According to ωB97M-V/SMD//B3LYP-D4 with no outer waters, [La(HO2)2(H2O)5]+ (solvent: water) (distorted tricapped trigonal prismatic, singlet, ligand bound by 2 O and 2 OH, protonated at coordinated O ×2; ligand, in any protonation state: peroxide) has a lowest Wiberg bond order from La to the ligand's O of 0.37, a highest Wiberg bond order from La to the ligand's O of 0.44, a lowest Wiberg bond order from La to the ligand's OH of 0.19, a highest Wiberg bond order from La to the ligand's OH of 0.22, a smallest Wiberg bond order among the La–OH2 bonds of 0.20 and a max Wiberg BO for La–aqua bonds of 0.24.